Calculated properties

amorphous InGaZnO₄ (a-InGaZnO₄), O atom (neighbours Ga at 1.91 Å (which has 4 O), In at 2.13 Å (3 O), In at 2.20 Å (5 O); 2.96 Å from the defect) at an O vacancy holding one H (charge 0; as H on metal; the missing O was bonded to 3 In and 1 Zn; nearest metals Zn at 1.8 Å, In at 2.2 Å, In at 2.4 Å, In at 2.4 Å and Ga at 3.7 Å) by HSE06 on r²SCAN geometries (remark: not checked against measurements; a learned potential made the glass; it may ionize in a larger cell; this form is never the stable one in HSE06) => isotropic ¹⁷O hyperfine constant a_iso -52.9 MHz, smallest-magnitude principal value of the ¹⁷O hyperfine tensor -37.7 MHz, principal value of A(¹⁷O) with the second-largest magnitude -38.1 MHz, largest-magnitude principal value of the ¹⁷O hyperfine tensor -82.8 MHz